Task: estimate the harmonic transition-state theory on r2SCAN+rVV10//rev-vdW-DF2 result for the dissociation of adsorbed RuOF4 into adsorbed RuOF3 and F on O-precovered Ru(0001) (9.8 O atoms per nm²) (surface cell area 1.02 nm²) (remark: the same calculation in rev-vdW-DF2 missed its lab check on clean surfaces' barriers; the layer rearranges into a higher form than its reference, and a lower one may exist; the barrier may be too high, as the path starts above the reactants' lowest state; the path may rise further; only an estimate, as no saddle converged; may be too fast, as any rise to the separated fragments isn't counted).
Answer: log10 of the forward rate constant in s⁻¹ at 200 °C 7.1, log10 of the forward rate constant in s⁻¹ at 300 °C 8.1 and log10 of the forward rate constant in s⁻¹ at 400 °C 8.8

Task: estimate the harmonic transition-state theory on rev-vdW-DF2 result for the reaction Rh(C2H4)2(acac)* → Rh(C2H4)2* + acac* on Rh(111) precovered with 10.2 H per nm² (1.57 nm² cell, acac: acetylacetonate) (remark: this method missed its lab check on clean surfaces' barriers; may be too fast, as any rise to the separated fragments isn't counted).
Answer: log10 of the forward rate constant in s⁻¹ at 200 °C 8.7, log10 of the forward rate constant in s⁻¹ at 300 °C 9.5 and log10 of the forward rate constant in s⁻¹ at 400 °C 10.2

Q: What does harmonic transition-state theory on rev-vdW-DF2 give for Ir(acac)3* -> Ir(CH3C(O)CC(CH3)O)(acac)2* + H* on Ir(111), Zn precoverage 15.5 per nm² (1.61 nm² cell, acac: acetylacetonate) (remark: this method missed its lab check on clean surfaces' barriers; the barrier may be too high, as the path starts above the reactants' lowest state; may be too fast, as any rise to the separated fragments isn't counted)?
A: The log10 of the forward rate constant in s⁻¹ at 200 °C is -13.9, the log10 of the forward rate constant in s⁻¹ at 300 °C is -9.6, the log10 of the forward rate constant in s⁻¹ at 400 °C is -6.6 and the log10 of the reaction probability per gas-surface collision at 300 °C is -24.0.

Task: estimate the harmonic transition-state theory on rev-vdW-DF2 result for the dissociation of adsorbed MoO2F2 into adsorbed MoOF2 and O on Al-precovered Mo(110) (14.3 Al atoms per nm²) (surface cell area 1.12 nm²) (remark: this method missed its lab check on clean surfaces' barriers; an adsorbed state may be short-lived; it may split as it lands; may be too fast, as any rise to the separated fragments isn't counted).
Answer: log10 of the forward rate constant in s⁻¹ at 200 °C 8.6, log10 of the forward rate constant in s⁻¹ at 300 °C 9.3 and log10 of the forward rate constant in s⁻¹ at 400 °C 9.8